We ran transition-state theory on optB88-vdW//r²SCAN+rVV10 (no better than guessing on published processes) on the initial uptake of bis(ethylbenzene)molybdenum after the inhibitor pyridine (100 Pa; a full layer wherever it stays) on bare Mo(110) versus amorphous Si₃N₄ with 4.3 NH₂ and 4.3 NH per nm² (precursor supplied at 10 Pa) (remark: r2SCAN+rVV10 missed its lab check on sticking probabilities; first steps on ideal surfaces, not a film's selectivity; one patch of a glass that a learned potential made; the slab has a lower form; this approach missed its lab check on selectivity; uptake on Mo(110) may be too high; uptake on Si3N4 is rough) and found that its decadic logarithm of the uptake rate ratio r(Mo(110))/r(Si₃N₄) at 150 °C is -1.9, its decadic logarithm of the uptake rate ratio r(Mo(110))/r(Si₃N₄) at 250 °C is -1.4 and its decadic logarithm of the uptake rate ratio r(Mo(110))/r(Si₃N₄) at 350 °C is -1.0.